Calculated properties

PBEsol+D3(BJ) run on CdZn2S2Te in P3m1, No. 156, (11-20) surface, 10.2 Å slab finished: calculated band-gap energy = 1.28 eV
DFT (r2SCAN) run on Ba4Pb2Bi5 in P2/m, No. 10 finished: calculated band-gap energy = 0.00 eV
hybrid DFT (HSE06) run on SnGeBi2Se5 in Cm, No. 8, (0 1 0) surface, 5.8 Å slab finished: calculated band-gap energy = 1.80 eV
HISS run on YZnNiGe2 in I-4m2, No. 119, (1 0 0) surface, 6.0 Å slab finished: calculated band-gap energy = 0.00 eV
sX-LDA run on CsCdInP2 in C2/m, No. 12, (1 0 0) surface, 13.7 Å slab finished: calculated band-gap energy = 0.97 eV
sX-LDA run on RbKPtTe2 in Imm2, No. 44 finished: calculated band-gap energy = 1.10 eV
TASK run on ThNI in P4/nmm, sheet, 3 layers finished: calculated band-gap energy = 3.67 eV
HISS+SOC run on GaAl3N3Sb in P3m1, sheet, 1 layer finished: calculated band-gap energy = 0.00 eV
hybrid DFT (HSE06) run on Sc3BiS6 in P2_1/m, No. 11 finished: calculated band-gap energy = 2.45 eV
r²SCAN+SOC run on Ca2Pd2Bi in C2/c, No. 15 finished: calculated band-gap energy = 0.00 eV
hybrid DFT (HSE06) run on KB2BiO6 in P-1, No. 2 finished: calculated band-gap energy = 3.30 eV
DFT (r2SCAN) run on PbCd4Te5 in Imm2, No. 44, (1 0 0) surface, 4.6 Å slab finished: calculated band-gap energy = 2.32 eV
hybrid DFT (HSE06) run on CaNiRuGe2 in I-4m2, No. 119 finished: calculated band-gap energy = 0.00 eV
DFT (PBEsol) run on V4GaGe in P4/mmm, No. 123, (1 0 1) surface, 11.7 Å slab finished: calculated band-gap energy = 0.00 eV
HSE12s run on FeF2, thin film exposing the (001) face, ~10 Å thick (remark: not the ground state) finished: calculated band-gap energy = 3.98 eV
optPBE-vdW run on CaScNi2Al4 in Amm2, No. 38 finished: calculated band-gap energy = 0.00 eV
hybrid DFT (HSE06) run on Te in P2_12_12_1, No. 19, (0 1 0) surface, 12.7 Å slab finished: calculated band-gap energy = 0.71 eV; vs expt.: bulk Te (hexagonal, P3121): band gap = 0.33 eV
hybrid DFT (HSE06) run on Ba3Sr3Bi2SbCl3 in Cm, No. 8 finished: calculated band-gap energy = 1.55 eV
GW (G0W0@r²SCAN) run on Au2Rh2Ge2Se7S in Cm, No. 8 finished: calculated band-gap energy = 0.69 eV
DFT (r2SCAN) run on Ru3Co2Al5 in P2/m, No. 10 finished: calculated band-gap energy = 0.00 eV
hybrid DFT (HSE06) run on Ti6CuTe2 in P-62m, No. 189, (10-10) surface, 18.3 Å slab finished: calculated band-gap energy = 0.00 eV
HSE12 run on Ti2WAl in Fm-3m finished: calculated band-gap energy = 0.00 eV
PBEsol+DMFT run on Fe4ZnGa in C2/m, (110) surface, 7.0 Å film finished: calculated band-gap energy = 0.00 eV
B3LYP run on Bi4Se4TeS in C2/m, No. 12 finished: calculated band-gap energy = 1.24 eV